DFT results

We ran LAK on r²SCAN geometries on a Zn atom (bonded to 4 O; 2.88 Å from the defect) at interstitial H (charge -1; as H on metal; nearest metals In at 1.9 Å, In at 2.1 Å, In at 2.8 Å, In at 2.8 Å and Zn at 2.9 Å) in a-InGaZnO₄ at a low density of 4.75 g/cm³ (remark: such values missed their lab check; a learned potential made the glass; the structure isn't a minimum in HSE06; usually not the lowest form at this charge) and found that its ⁶⁷Zn quadrupole coupling constant (C_Q) is 29.6 MHz.